DFT results

| Formula | Case | Method | Remark | ΔH_298 with respect to the isolated reactants [kJ mol⁻¹] |
|---|---|---|---|---|
| intermediate in the gas-phase ligand metathesis ZrF₄ + Al(CH₃)₂Cl → ZrClF₃ + Al(CH₃)₂F | singlet, with both the old and the new bonds | r2SCAN-D4//ωB97X-D3(BJ) | not checked against measurements | -125.2 |
| intermediate of the gas-phase ligand exchange Mo(N(CH3)2)4 + SiH2Cl2 → Mo(N(CH3)2)3Cl + SiH2ClN(CH3)2 | singlet, with both the old and the new bonds, off the path | r2SCAN-D4//ωB97X-D3(BJ) | not checked against measurements | -17.4 |
| product complex of the gas-phase silylation Ru(EtCp)2 + SiH4 → Ru(EtCp)(SiH3) + EtCpH | singlet; EtCpH: 1-ethylcyclopentadiene | ωB97M-V//ωB97X-D3(BJ) | not checked against measurements | 46.0 |
| encounter complex in the gas-phase protolytic reaction of MoCl₅ with N₂H₄ yielding Mo(NH₂NH)Cl₄ and HCl | doublet | r2SCAN-D4//ωB97X-D3(BJ) | not checked against measurements | -120.9 |
| the product complex of the gas-phase ligand exchange Al(CH3)2Cl + AlH3 → AlH(CH3)Cl + AlH2(CH3) | singlet | r2SCAN-D4//ωB97X-D3(BJ) | not checked against measurements | -142.6 |
| prereaction complex for gas-phase formation of NiH(OH)Cl₂ from NiCl₂ and H₂O by oxidative addition (OA) | triplet | r2SCAN-D4//ωB97X-D3(BJ) | not checked against measurements | -78.4 |
| reactant complex (RC) for the abstraction YCl₃(g) + H(g) → YCl₂(g) + HCl(g) | doublet | PBE0-D3(BJ)//ωB97X-D3(BJ) | not checked against measurements | -19.2 |
| the reactant complex of the gas-phase oxidative addition MoCp(CO)(NO) + SiH2Cl2 → MoH(SiHCl2)Cp(CO)(NO) | singlet | r2SCAN-D4//ωB97X-D3(BJ) (ωB97X-V for some structures) | not checked against measurements | -88.2 |
| reactant complex of the gas-phase ligand exchange Ir(Me-amd)(CO)2 + BH3 → IrH(CO)2 + BH2N(C(CH3)(NCH3))(CH3) | singlet; Me-amd: N,N'-dimethylacetamidinate | ωB97M-V//ωB97X-D3(BJ) | not checked against measurements | -109.9 |
| reactant complex of the gas-phase reaction Si(CH3)2(N(CH3)2)2 + HOSiH2OSiH2OH → Si(CH3)2(N(CH3)2)(OSiH2OSiH2OH) + HN(CH3)2 | singlet; second reactant: a molecular model of a pair of neighbouring silanols; surface modeled: silica | PW6B95-D3(BJ)//ωB97X-D3(BJ) | not checked against measurements | -52.6 |
| product complex of the gas-phase ligand exchange Nb((CH3)3CN)(N(CH3)2)3 + AlH3 → NbH((CH3)3CN)(N(CH3)2)2 + AlH2(N(CH3)2) | singlet | ωB97M-V//ωB97X-D3(BJ) | not checked against measurements | -197.3 |
| product complex of the gas-phase reaction Si(CH3)3(N(CH3)2) + HOSiH2OSiH2OH → Si(CH3)3(OSiH2OSiH2OH) + HN(CH3)2 | singlet; second reactant: a molecular model of a pair of neighbouring silanols; surface modeled: silica | ωB97M-V//ωB97X-D3(BJ) | not checked against measurements | -123.1 |
| the reactant complex of the gas-phase abstraction Ru(C6H6)(chd) + NH2 → Ru(cyclo[CH2CHCHCHCHCH])(C6H6) + NH3 | doublet; chd: 1,3-cyclohexadiene | PW6B95-D3(BJ)//ωB97X-D3(BJ) | not checked against measurements | -11.4 |
| the product complex of the gas-phase ligand exchange NbF5 + AlCl3 → NbClF4 + AlCl2F | singlet | r2SCAN-D4//ωB97X-D3(BJ) | not checked against measurements | -139.8 |
| the reactant complex of the gas-phase reaction MoO2Br2 + Si(OH)3(Si(OH)3) → Mo(OSi(OH)3)2Br2 | singlet; second reactant: a molecular model of an oxygen vacancy, which is an Si-Si bond; surface modeled: silica | ωB97M-V//ωB97X-D3(BJ) | not checked against measurements | -45.1 |
| the reactant complex of the gas-phase protolysis Zn(C2H5)2 + CH3OH → Zn(C2H5)(CH3O) + C2H6 | singlet | PBE0-D3(BJ)//ωB97X-D3(BJ) | not checked against measurements | -27.1 |
| pre-reaction complex of the gas-phase ligand exchange AlCl₃ + Al(CH₃)₃ → Al(CH₃)Cl₂ + Al(CH₃)₂Cl | singlet | r2SCAN-D4//ωB97X-D3(BJ) | not checked against measurements | -54.5 |
| post-reaction complex for the gas-phase ligand metathesis AlCl₃ + AlI₃ → AlCl₂I + AlClI₂ | singlet | r2SCAN-D4//ωB97X-D3(BJ) | not checked against measurements | -116.4 |
| reactant complex of the gas-phase reaction HfCpCl3 + Si(NH2)(OSiH3)3 → Hf(NH2)CpCl2 + SiCl(OSiH3)3 | singlet; second reactant: a molecular model of an amino group on oxide; surface modeled: silicon oxynitride | ωB97M-V//ωB97X-D3(BJ) | not checked against measurements | -99.4 |
| MoO(NH₂)F₃···SiF(NH₂)₃ product complex formed from MoOF₄ and Si(NH₂)₄ in the gas phase | singlet; second reactant: a molecular model of an amino group; surface modeled: silicon nitride | r2SCAN-D4//ωB97X-D3(BJ) | not checked against measurements | -132.7 |
| reactant complex of the gas-phase ligand exchange Al(CH3CH(CH3)O)(CH3)2 + SiH2Cl2 → Al(CH3)2Cl + SiH2ClOCH(CH3)2 | singlet | PBE0-D3(BJ)//ωB97X-D3(BJ) | not checked against measurements | -55.4 |
| post-reaction complex for the gas-phase ligand metathesis InF₃ + AlI₃ → InF₂I + AlFI₂ | singlet | PBE0-D3(BJ)//ωB97X-D3(BJ) | not checked against measurements | -342.5 |
| the reactant complex of the gas-phase ligand exchange ScCp2Cl + BH3 → ScHCp2 + BH2Cl | singlet | ωB97M-V//ωB97X-D3(BJ) | not checked against measurements | -61.8 |
| the reactant complex of the gas-phase reaction MoOCl4 + Si(OCH3)(OSiH3)3 → MoO(CH3O)Cl3 + SiCl(OSiH3)3 | singlet; second reactant: a molecular model of a methoxy group; surface modeled: silica | r2SCAN-D4//ωB97X-D3(BJ) | not checked against measurements | -52.3 |